DFT results

The Mn_Zn defect (site 3 of 3) in Mg₂Zn₃O₅ (magnesium zinc oxide) in Cm (1 in 9) was studied in LDA, where its net spin moment of the cell equals 5 μB and its largest spin moment on one atom equals 4.201 μB.
The V_Ta⁰ defect in TaNbO₅ (tantalum niobium oxide) in Pm (28-atom cell) was studied in LDA (remark: doubtful: the moment doesn't fit the electron count, so bands are partly filled on this k-mesh), where its net spin moment of the cell equals 4.556 μB and its largest spin moment on one atom equals 0.871 μB.
Within r²SCAN+rVV10, a neutral F interstitial in ZrVF6 in I4/mmm (32-atom cell) (remark: doubtful) is found to have a net spin moment of the cell of 0.461 μB and a largest spin moment on one atom of 2.135 μB.
Zn substituting for Pt in L12 NiPt3 in Pm-3m (16.7% Zn) was studied in LDA (remark: doubtful), where its net spin moment of the cell equals 1.73 μB.
Within PBE, the V_P⁰ defect in Al₄As₃P in P4̄3m (32-atom cell) (remark: doubtful: the moment doesn't fit the electron count, so bands are partly filled on this k-mesh) is found to have a net spin moment of the cell of 0.830 μB and a largest spin moment on one atom of 0.037 μB.
Within rVV10, the Sb_Si defect in SiO₂ in P6₃22 (8.33% Sb) is found to have a net spin moment of the cell of 1 μB and a largest spin moment on one atom of 0.232 μB.
Within r2SCAN, the In_Ti defect in BaSrTi₂O₆ (barium strontium titanium oxide) in Amm2 (1 in 6) (remark: doubtful: the moment doesn't fit the electron count, so bands are partly filled on this k-mesh) is found to have a net spin moment of the cell of 0.535 μB and a largest spin moment on one atom of 0.047 μB.
The P_Te defect (next to 1 Mg and 3 Zn) in MgZn₂Te₃ (magnesium zinc telluride) in P3m1 (8.33% P) was studied in HSE06 (remark: doubtful), where its net spin moment of the cell equals 0.495 μB and its largest spin moment on one atom equals 0.043 μB.
Within RPBE, the O_F defect in PbF₂ (lead fluoride) in Fm3̄m (1 in 16) is found to have a net spin moment of the cell of 1 μB and a largest spin moment on one atom of 0.386 μB.
A neutral Zr vacancy (site 1 of 2) in HfZr3O8 in Amm2 (24-atom cell) was studied in PBEsol, where its net spin moment of the cell equals 4 μB and its largest spin moment on one atom equals 0.571 μB.
Within PBEsol, a neutral Al vacancy in CoNiAl in P3m1 (27-atom cell) (remark: doubtful) is found to have a net spin moment of the cell of 11.19 μB.
Within PBEsol, Bi substituting for Pt in Rb2PtCl4 in P4/mmm (1 in 4) is found to have a net spin moment of the cell of 0.999 μB and a largest spin moment on one atom of 0.388 μB.
The V_Zn⁰ defect (site 2 of 2) in MgCd₃Zn₂S₆ (magnesium cadmium zinc sulfide) in P3m1 (36-atom cell) was studied in LDA (remark: doubtful: the moment doesn't fit the electron count, so bands are partly filled on this k-mesh), where its net spin moment of the cell equals 1.548 μB and its largest spin moment on one atom equals 0.342 μB.
Within PBEsol, the Pb_In defect (site 1 of 3) in ScInN₂ (scandium indium nitride) in P3m1 (1 in 9) (remark: doubtful) is found to have a net spin moment of the cell of 0.246 μB and a largest spin moment on one atom of 0.049 μB.
The S_I defect in BaScO₂I in C2/c (1 in 6) was studied in PBEsol, where its net spin moment of the cell equals 1 μB.
Within LDA, the Te_Cl defect in alpha-BeCl₂ (5% Te) is found to have a net spin moment of the cell of 1 μB and a largest spin moment on one atom of 0.367 μB.
The Sn_Al defect in LiAlS₂ (lithium aluminum sulfide) in R3m (1 in 7) was studied in PBE, where its net spin moment of the cell equals 0.996 μB and its largest spin moment on one atom equals 0.172 μB.
Sn substituting for Al in AlBNP in P3m1 (1 in 9) was studied in LDA (remark: doubtful), where its net spin moment of the cell equals 0.333 μB and its largest spin moment on one atom equals 0.109 μB.
Within LDA, the Ag_Si defect in SnSiO₄ in I4̄ (1 in 5) is found to have a net spin moment of the cell of 1 μB and a largest spin moment on one atom of 0.184 μB.
Within PW91, the Bi_Ge defect (site 1 of 2) in SnGeSiN₄ in Pm (1 in 4) (remark: doubtful) is found to have a net spin moment of the cell of 0.332 μB and a largest spin moment on one atom of 0.041 μB.
A neutral Al vacancy (next to 4 As) in Al3As2Sb in I-4m2 (54-atom cell) was studied in r2SCAN (remark: doubtful: the moment doesn't fit the electron count, so bands are partly filled on this k-mesh), where its net spin moment of the cell equals 1.25 μB and its largest spin moment on one atom equals 0.120 μB.
Within PBE, the Li_Nb⁰ defect in Li₂TaNbO₆ (lithium tantalum niobium oxide) in R3 (40-atom cell) is found to have a net spin moment of the cell of 4 μB and a largest spin moment on one atom of 0.757 μB.
Within PBE, Hg substituting for In in In2Al2As3P in Fmm2 (10% Hg) (remark: doubtful) is found to have a net spin moment of the cell of 0.492 μB and a largest spin moment on one atom of 0.052 μB.
A neutral Ge vacancy (site 2 of 2) in HfZrGe2O8 in C2 (24-atom cell) was studied in PBEsol (remark: doubtful: it relaxed to a cell whose proportions differ from the given one's by over 8%), where its net spin moment of the cell equals 4 μB and its largest spin moment on one atom equals 0.589 μB.
The V_Cs⁰ defect in CsSb₂S₄ in P1̄ (28-atom cell) was studied in r2SCAN, where its net spin moment of the cell equals 0.999 μB and its largest spin moment on one atom equals 0.295 μB.
The Si_P defect (site 2 of 4) in B₂Al₃P₄As in R3m (1 in 16) was studied in r²SCAN+D3(BJ) (remark: doubtful: the moment doesn't fit the electron count, so bands are partly filled on this k-mesh), where its net spin moment of the cell equals 0.509 μB and its largest spin moment on one atom equals 0.031 μB.
Within r²SCAN+rVV10, the In_Mn defect in MnCr₂S₄ (manganese chromium sulfide) in I4₁/amd (1 in 4) (remark: doubtful: the moment doesn't fit the electron count, so bands are partly filled on this k-mesh) is found to have a net spin moment of the cell of 9.889 μB and a largest spin moment on one atom of 4.254 μB.
Within PBE+D3(BJ), the S_Br defect in CdI2-type MgBr₂ (under -0.5% of biaxial strain in the (0001) plane, 1 in 18) is found to have a net spin moment of the cell of 1 μB and a largest spin moment on one atom of 0.393 μB.
Within PBEsol, P substituting for S in Cd2SSe in R3m (1 in 7) (remark: doubtful: the moment doesn't fit the electron count, so bands are partly filled on this k-mesh) is found to have a net spin moment of the cell of 0.756 μB and a largest spin moment on one atom of 0.084 μB.
Within MS2, Cl substituting for S (site 4 of 5) in W4S5Se3 in P3m1 (1 in 15) (remark: doubtful) is found to have a net spin moment of the cell of 0.343 μB and a largest spin moment on one atom of 0.069 μB.
The Zn_Ga defect (next to 1 In and 3 Se) in InGa₃Se₃S in P3m1 (1 in 12) was studied in LDA (remark: doubtful), where its net spin moment of the cell equals 0.466 μB and its largest spin moment on one atom equals 0.039 μB.
Within r2SCAN, the Asᵢ⁰ defect in Ga₂PAs in P3m1 (36-atom cell) (remark: doubtful: the moment doesn't fit the electron count, so bands are partly filled on this k-mesh) is found to have a net spin moment of the cell of 0.750 μB and a largest spin moment on one atom of 0.133 μB.